r2SCAN+rVV10 run on Q³ α-cristobalite SiO2(101) surface (4.9 SiOH nm⁻²), band of the Si-O stretch of O bonded to Hf and Si (mixed with the rock of CH3 bonded to C; one mode per cell) at the reacting site after the step O-HfCl3* + iPrOH → O-HfCl2(OiPr)* + HCl (earlier: HfCl4 binds at O-H and loses Cl as HCl), 1.6 nm² supercell (remark: such values missed their lab check in r2SCAN+rVV10; the product may have lower forms) finished: harmonic wavenumber = 1055 cm-1